Compound & Case & Functional & Remark & ν̃_harm [1/cm] \\
\hline
OH-terminated α-cristobalite SiO2(101) with 4.9 single Si-OH groups per nm² & band of the rock of CH2 bonded to C and Mo (one mode per cell) at the reacting site after the step O-MoCl4* + AlEt3 → O-MoEtCl3* + AlEt2Cl (earlier: MoCl5 binds at O-H and loses Cl as HCl), 1.6 nm² surface cell & rev-vdW-DF2 & such values missed their lab check in r2SCAN+rVV10; the product may have lower forms & 710 \\